At the r2SCAN+rVV10 level, bare TiO2-terminated tetragonal SrTiO3(001) after adsorption of 14.9 HCl per nm² (1.21 nm² cell) (remark: a rebuilt layer, which a real surface needn't reach; from a provisional projection) shows a mean ICOHP in the unmodified structure for the back bonds to O that remain intact when surface Ti binds 2 added Cl and is lifted of -4.84 eV and a post-modification average ICOHP of the intact back-bonds to O from a raised surface Ti coordinated to 2 added Cl of -4.63 eV.

According to r2SCAN+rVV10, pristine bixbyite Y2O3(111) after O-to-S substitution at 0.5 sites per nm² (1.94 nm² cell) (remark: from a provisional projection) has an initial mean ICOHP of intact Y–O backbonds, surface Y later bonded to 1 added S of -3.50 eV and a final-state average ICOHP of the unbroken back bonds to O of surface Y atoms having 1 added S neighbors of -3.63 eV.

According to r2SCAN+rVV10, initially bare rutile GeO2(110), after adsorbing 0.9 HF per nm² (1.07 nm² cell) (remark: from a provisional projection; sensitive to the slab's thickness) has an initial mean ICOHP of intact Ge–O backbonds, surface Ge later bonded to 1 added F of -6.25 eV and a final-state average ICOHP of the unbroken back bonds to O of surface Ge atoms having 1 added F neighbors of -5.41 eV.

According to r2SCAN+rVV10, initially clean a-InGaZnO4 after O → 2 Cl exchange at 7.7 O sites per nm² (1.16 nm² cell) (remark: a rebuilt layer, which a real surface needn't reach; from a provisional projection; one patch of a glass that a learned potential made) has an initial mean ICOHP of intact Zn–O backbonds, surface Zn later bonded to 1 added Cl of -2.01 eV and a final-state average ICOHP of the unbroken back bonds to O of surface Zn atoms having 1 added Cl neighbors of -1.77 eV.

According to r2SCAN+rVV10, the initially bare hexagonal La2O3(0001) surface with 2 Cl in place of each of 7.5 O per nm² (1.20 nm² cell) (remark: a rebuilt layer, which a real surface needn't reach; from a provisional projection) has a mean ICOHP in the unmodified structure for the back bonds to O that remain intact when surface La binds 4 added Cl and is lifted of -4.56 eV and a post-modification average ICOHP of the intact back-bonds to O from a raised surface La coordinated to 4 added Cl of -3.34 eV.

According to r2SCAN+rVV10, initially bare α-Al2O3(1-102), after replacing 8.2 O per nm² by S (1.22 nm² cell) (remark: a rebuilt layer, which a real surface needn't reach; from a provisional projection) has an initial mean ICOHP of intact Al–O backbonds, surface Al later bonded to 1 added S of -4.49 eV and a final-state average ICOHP of the unbroken back bonds to O of surface Al atoms having 1 added S neighbors of -5.18 eV.

According to r2SCAN+rVV10, initially bare rutile SnO2(110), after replacing 7.0 O per nm² by 2 F each (1.29 nm² cell) (remark: a rebuilt layer, which a real surface needn't reach; from a provisional projection; sensitive to the slab's thickness) has an initial mean ICOHP of intact Sn–O backbonds, surface Sn later bonded to 2 added F of -4.45 eV and a final-state average ICOHP of the unbroken back bonds to O of surface Sn atoms having 2 added F neighbors of -4.88 eV.

At the r2SCAN+rVV10 level, TiO2 (anatase) (001) surface, clean before treatment, with O loss of 7.0 atoms/nm² compensated by 2 F per lost O (1.28 nm² cell) (remark: from a provisional projection; the starting surface has a lower form) shows an initial mean ICOHP of intact Ti–O backbonds, surface Ti later bonded to 1 added F of -4.18 eV and a final-state average ICOHP of the unbroken back bonds to O of surface Ti atoms having 1 added F neighbors of -4.60 eV.